Compound & Space group & Theory & Remark & Result \\
\hline
Al6N5As & P31m & MACE-MPA-0 (machine-learned potential) & - & c44 75.96 GPa; highest zone-center phonon frequency of the computed cell 682.0 cm-1; ν (Hill average) 0.290; polycrystalline P-wave velocity 8.964 km/s; speed of sound (shear waves, polycrystal) 4.875 km/s; θ_D^el 702.8 K \\
Zr3RhPd2Al3 & P-62m & PET-MAD-S 1.6 (machine-learned potential) & doubtful: it relaxed to a cell whose proportions differ from the given one's by over 8% & c44 70.86 GPa; ν (Hill average) 0.370; polycrystalline P-wave velocity 5.237 km/s; speed of sound (shear waves, polycrystal) 2.382 km/s; θ_D^el 307.8 K \\
Y2InP & R-3m & SevenNet-0 (machine-learned potential) & - & c44 40.38 GPa; ν (Hill average) 0.325; polycrystalline P-wave velocity 4.400 km/s; speed of sound (shear waves, polycrystal) 2.240 km/s; θ_D^el 252.0 K \\
BaAu3Ge & P4/nmm & PET-MAD-S 1.6 (machine-learned potential) & - & c44 32.37 GPa; ν (Hill average) 0.331; polycrystalline P-wave velocity 2.988 km/s; speed of sound (shear waves, polycrystal) 1.502 km/s; θ_D^el 174.8 K \\
TiIr3 & P6_3/mmc & PET-MAD-S 1.6 (machine-learned potential) & - & c44 117.2 GPa; ν (Hill average) 0.257; polycrystalline P-wave velocity 5.051 km/s; speed of sound (shear waves, polycrystal) 2.889 km/s; θ_D^el 393.7 K \\
Hf6Sb2As & P-62m & PET-OMat-S (machine-learned potential) & - & c44 68.15 GPa; ν (Hill average) 0.331; polycrystalline P-wave velocity 3.907 km/s; speed of sound (shear waves, polycrystal) 1.964 km/s; θ_D^el 237.2 K \\
RhPd3As8 & R-3 & SevenNet-0 (machine-learned potential) & - & c44 19.69 GPa; ν (Hill average) 0.429; polycrystalline P-wave velocity 4.382 km/s; speed of sound (shear waves, polycrystal) 1.549 km/s; θ_D^el 197.7 K \\
Ti2Co3Ge & P6_3/mmc & SevenNet-0 (machine-learned potential) & - & c44 40.96 GPa; ν (Hill average) 0.364; polycrystalline P-wave velocity 6.038 km/s; speed of sound (shear waves, polycrystal) 2.792 km/s; θ_D^el 399.4 K \\
Ga5N2PAs2 & R3m & r2SCAN & - & c44 49.30 GPa; ν (Hill average) 0.285; hardness (Vickers, empirical estimate) 7.326 GPa; polycrystalline P-wave velocity 5.515 km/s; speed of sound (shear waves, polycrystal) 3.024 km/s; θ_D^el 387.0 K \\
Ta3Ag2 & I4/mmm & PET-MAD-S 1.6 (machine-learned potential) & - & c44 68.11 GPa; ν (Hill average) 0.352; polycrystalline P-wave velocity 3.844 km/s; speed of sound (shear waves, polycrystal) 1.837 km/s; θ_D^el 236.8 K \\
HfTaVC2 & R3m & MACE-MPA-0 (machine-learned potential) & - & c44 65.89 GPa; ν (Hill average) 0.311; polycrystalline P-wave velocity 5.505 km/s; speed of sound (shear waves, polycrystal) 2.884 km/s; θ_D^el 413.1 K \\
Cr2AuSe4 & Fd-3m & r2SCAN & - & c44 23.56 GPa; largest on-site spin moment 3.019 μ_B; ν (Hill average) 0.388 \\